Simulation summary

Formula  Case  Theory  Remark  Result
InGaZnO4 (amorphous, quench rate = 3 K/ps)  O atom (bonded to 1 In, 1 Ga and 2 Zn at 1.89 to 2.08 Å), pristine, quenched model 5  r2SCAN with semicore states  such values missed their lab check; a learned potential made the glass  NQCC C_Q for ¹⁷O 3.49 MHz
a-InGaZnO (In:Ga:Zn = 2:1:1)  O atom (bonded to 4 In at 2.15 to 2.45 Å), pristine, quenched model 4  LAK on r2SCAN geometries  such values missed their lab check; a learned potential made the glass  NQCC C_Q for ¹⁷O 2.49 MHz
amorphous In2O3 (a-In2O3)  O atom (bonded to 4 In; 3.68 Å from the defect) at an O vacancy (charge +2; the missing O was bonded to 4 In; nearest metals In at 2.0 Å, In at 2.4 Å, In at 2.5 Å, In at 2.7 Å and In at 3.2 Å)  DFT (r2SCAN)  such values missed their lab check; a learned potential made the glass; includes a lasting rearrangement of the glass  NQCC C_Q for ¹⁷O 2.14 MHz; asymmetry parameter η of the electric field gradient tensor 0.65
amorphous In-Ga-Zn oxide (In:Ga:Zn = 1:3:6)  O atom (bonded to 3 Zn; 2.81 Å from the defect) at an O vacancy holding two H (charge 0; as two H on metals; the missing O was bonded to 1 In, 1 Ga and 1 Zn; nearest metals Ga at 2.2 Å, Zn at 2.2 Å, In at 2.3 Å, Zn at 3.3 Å and Zn at 3.5 Å)  HSE06 on r2SCAN geometries  such values missed their lab check; a learned potential made the glass  NQCC C_Q for ¹⁷O 4.79 MHz
amorphous In-Ga-Zn oxide (In:Ga:Zn = 3:1:1)  O atom (bonded to 3 In and 1 Ga at 1.99 to 2.24 Å), defect-free, quenched sample 4  LAK on r2SCAN geometries  such values missed their lab check; a learned potential made the glass  NQCC C_Q for ¹⁷O -1.19 MHz
a-InGaZnO (In:Ga:Zn = 10:1:1)  O atom (bonded to 2 In and 1 Ga; 3.16 Å from the defect) at an O vacancy holding one H (charge -1; as H on metal; the missing O was bonded to 3 In; nearest metals Ga at 1.6 Å, In at 2.1 Å, In at 2.1 Å, In at 2.2 Å and In at 3.9 Å)  HSE06 on r2SCAN geometries  such values missed their lab check; a learned potential made the glass; it may ionize in a larger cell; metals trap two of the electrons, and in HSE06 such forms are almost never as stable as charge +1  NQCC C_Q for ¹⁷O 6.71 MHz
a-InGaZnO (In:Ga:Zn = 3:2:1)  O atom (bonded to 1 In and 2 Ga; 3.53 Å from the defect) at an O vacancy (charge +2; the missing O was bonded to 2 In, 1 Ga and 1 Zn; nearest metals Zn at 2.5 Å, In at 2.8 Å, Ga at 2.8 Å, In at 3.3 Å and In at 3.5 Å)  HSE06 on r2SCAN geometries  such values missed their lab check; a learned potential made the glass; includes a lasting rearrangement of the glass  NQCC C_Q for ¹⁷O 5.46 MHz
amorphous In-Ga oxide (In:Ga = 3:1)  O atom (bonded to 2 In and 2 Ga; to 2 In and 1 Ga without the defect; 2.51 Å from the defect) at an O vacancy holding two H (charge 0; as two H on metals; the missing O was bonded to 1 In and 2 Ga; nearest metals Ga at 1.9 Å, Ga at 2.0 Å, In at 2.3 Å, In at 3.2 Å and Ga at 3.2 Å)  DFT (r2SCAN)  such values missed their lab check; a learned potential made the glass  NQCC C_Q for ¹⁷O 2.86 MHz; asymmetry parameter η of the electric field gradient tensor 0.60
amorphous In-Ga-Zn oxide (In:Ga:Zn = 2:1:3)  O atom (bonded to 2 In and 1 Ga; 2.78 Å from the defect) at an O vacancy holding one H (charge +1; as H on metal; the missing O was bonded to 2 In, 1 Ga and 1 Zn; nearest metals In at 2.1 Å, In at 2.3 Å, Ga at 2.3 Å, Zn at 3.0 Å and Zn at 3.4 Å)  LAK on r2SCAN geometries  such values missed their lab check; a learned potential made the glass  NQCC C_Q for ¹⁷O 4.51 MHz
amorphous In-Ga-Zn oxide (In:Ga:Zn = 1:1:2)  O atom (bonded to 2 In, 1 Ga and 1 Zn; 3.20 Å from the defect) at an O vacancy holding one H (charge -1; as H on metal; the missing O was bonded to 2 In and 2 Zn; nearest metals In at 1.7 Å, Zn at 1.9 Å, Zn at 2.0 Å, Zn at 2.6 Å and Zn at 3.3 Å)  DFT (r2SCAN)  such values missed their lab check; a learned potential made the glass; it may ionize in a larger cell; metals trap two of the electrons, and in HSE06 such forms are almost never as stable as charge +1; includes a lasting rearrangement of the glass  NQCC C_Q for ¹⁷O 2.26 MHz; asymmetry parameter η of the electric field gradient tensor 0.63
amorphous In-Ga-Zn oxide (In:Ga:Zn = 5:1:3)  O atom (neighbours Ga at 1.82 Å (which has 4 O), In at 2.18 Å (6 O), In at 2.21 Å (6 O); 2.76 Å from the defect) at an O vacancy (charge 0; the missing O was bonded to 2 In and 1 Zn; nearest metals In at 1.4 Å, In at 2.1 Å, Zn at 2.2 Å, In at 3.2 Å and Zn at 3.3 Å)  DFT (r2SCAN)  such values missed their lab check; a learned potential made the glass  NQCC C_Q for ¹⁷O 3.58 MHz; asymmetry parameter η of the electric field gradient tensor 0.50
a-InGaZnO (In:Ga:Zn = 1:3:2)  O atom (bonded to 2 Ga and 2 Zn at 1.86 to 2.11 Å), pristine, quenched model 4  r2SCAN with semicore states  such values missed their lab check; a learned potential made the glass  NQCC C_Q for ¹⁷O -2.11 MHz
a-InGaZnO (In:Ga:Zn = 5:1:6)  O atom (bonded to 1 In and 3 Zn; 3.25 Å from the defect) at an O vacancy holding two H (charge 0; as two H on metals; the missing O was bonded to 2 In and 1 Ga; nearest metals Ga at 1.8 Å, In at 2.1 Å, Zn at 3.0 Å, In at 3.2 Å and Zn at 3.4 Å)  LAK on r2SCAN geometries  such values missed their lab check; a learned potential made the glass; includes a lasting rearrangement of the glass  NQCC C_Q for ¹⁷O 3.20 MHz
a-InGaZnO (In:Ga:Zn = 4:2:3)  O atom (bonded to 2 In, 1 Ga and 1 Zn; 3.70 Å from the defect) at an O vacancy (charge +2; the missing O was bonded to 2 In and 2 Ga; nearest metals Ga at 2.3 Å, In at 2.3 Å, Ga at 2.6 Å, In at 2.6 Å and In at 3.4 Å)  LAK on r2SCAN geometries  such values missed their lab check; a learned potential made the glass; the sign means little, as η is near 1  NQCC C_Q for ¹⁷O -2.28 MHz